When ML CuInP2S6 (CuInP2S6 prototype) (ε_biaxial = +1%, optimized from a polar input structure, P along +z) is calculated with r2SCAN+rVV10 (remark: not checked against measurements), the VBM at Γ relative to the vacuum level above is -6.058 eV and the E_CBM at Γ w.r.t. the vacuum above the top surface is -4.066 eV. We ran DFT-LDA on a 5-layer stack of WSe2 in AbA BcB CbC BcB CbC stacking (stacking order: bottom → top, anions: uppercase) (remark: not checked against measurements) and found that its vacuum-aligned VBM (upper-side vacuum) is -5.072 eV and its conduction-band minimum (CBM) measured from the upper-surface vacuum level is -4.127 eV. When an anti-aligned PtSe2 bilayer in the AbC AcB registry (at 1 GPa vertical pressure, sites listed from the bottom up, capitals for anions) is calculated with DFT-LDA (remark: not checked against measurements), the vacuum-aligned VBM (upper-side vacuum) is -5.037 eV and the conduction-band minimum (CBM) measured from the upper-surface vacuum level is -4.697 eV. We ran HSE06 on r2SCAN+rVV10 geometries on a 4-layer MoS2 slab with the stacking sequence AbA BcB AbA BcB (stacking order: bottom → top, anions: uppercase) (remark: not checked against measurements) and found that its VBM at Γ relative to the vacuum level above is -5.796 eV, its fraction of the VBM state localized on layer 1 from the bottom is 10 %, its fraction of the VBM state localized on layer 2 from the bottom is 43 %, its fraction of the VBM state localized on layer 3 from the bottom is 37 %, its fraction of the VBM state localized on layer 4 from the bottom is 10 % and its conduction band minimum at K relative to the top vacuum level is -4.264 eV. When an antiparallel bilayer of ZrSe2 in AbC AcB stacking (at +4% biaxial strain, sites lettered from the bottom, anions in capitals) is calculated with DFT-LDA (remark: not checked against measurements), the vacuum-aligned VBM (upper-side vacuum) is -5.926 eV and the conduction-band minimum (CBM) measured from the upper-surface vacuum level is -5.296 eV. We ran HSE06 on r2SCAN+rVV10 geometries on polar α-In2Se3-type monolayer Al2Se3 covered with a monolayer of BN (√7×√7 on √3×√3 cells, rotated by 11°, the polar layer strained to fit, the polar layer's dipole away from BN, which lies on its sixfold side) (remark: not checked against measurements) and found that its valence band maximum relative to the vacuum above (at K in the supercell's folded zone) is -6.598 eV, its fraction of the VBM state localized on layer 1 from the bottom is 1 %, its fraction of the VBM state localized on layer 2 from the bottom is 99 %, its conduction band minimum relative to the vacuum above (at M in the supercell's folded zone) is -4.630 eV, its wavefunction weight on layer 1 from the bottom at the conduction band edge Ec is 100 % and its wavefunction weight on layer 2 from the bottom at the conduction band edge Ec is 0.00 %. We ran r2SCAN+rVV10 on a 4-layer stack of BN in Ab Ca Ac Ca stacking (stacking order: bottom → top, anions: uppercase) (remark: not checked against measurements) and found that its VBM relative to the vacuum level above (at 0.93 of the way from Γ to K) is -6.089 eV, its fraction of the VBM state localized on layer 1 from the bottom is 2 %, its fraction of the VBM state localized on layer 2 from the bottom is 22 %, its fraction of the VBM state localized on layer 3 from the bottom is 44 %, its fraction of the VBM state localized on layer 4 from the bottom is 33 % and its M-valley conduction band edge Ec relative to the vacuum level on the upper side is -1.183 eV. When a MoSe2/WSe2/WSe2 van der Waals heterostructure (bottom/middle/top) in the AbA/CaC/AbA configuration (stacking written from the bottom layer up, anion sites capitalized, lattice mismatch fully accommodated by strain) is calculated with optB86b-vdW (remark: not checked against measurements), the vacuum-aligned VBM (upper-side vacuum) is -5.143 eV and the conduction-band minimum (CBM) measured from the upper-surface vacuum level is -4.020 eV. When a stack of MoS2, WS2 and WS2 (bottom to top) in AbA BcB AbA stacking (stacking written from the bottom layer up, anion sites capitalized, lattice mismatch fully accommodated by strain) is calculated with DFT-LDA (remark: not checked against measurements), the vacuum-aligned VBM (upper-side vacuum) is -5.314 eV and the conduction-band minimum (CBM) measured from the upper-surface vacuum level is -4.313 eV. We ran DFT-LDA on a 4-layer stack of GaS in AbbA BccB CaaC AbbA stacking (stacking order: bottom → top, anions: uppercase) (remark: not checked against measurements) and found that its vacuum-aligned VBM (upper-side vacuum) is -5.834 eV and its conduction-band minimum (CBM) measured from the upper-surface vacuum level is -4.239 eV. We ran rev-vdW-DF2 on 3R-stacked bilayer WS2 (AbA BcB) (at 8 GPa vertical pressure, sites listed from the bottom up, capitals for anions) (remark: not checked against measurements) and found that its vacuum-aligned VBM (upper-side vacuum) is -5.196 eV and its conduction-band minimum (CBM) measured from the upper-surface vacuum level is -4.291 eV. When monolayer In2S3 in the α-In2Se3 structure (biaxial strain of +2%, optimized from a polar starting geometry, lower metal four-coordinate and upper metal six-coordinate) is calculated with HSE06 on r2SCAN+rVV10 geometries (remark: not checked against measurements), the Ev relative to the top-surface vacuum level (maximum at k = 0.35 × ΓM from Γ) is -7.814 eV and the E_CBM at Γ w.r.t. the vacuum above the top surface is -5.841 eV.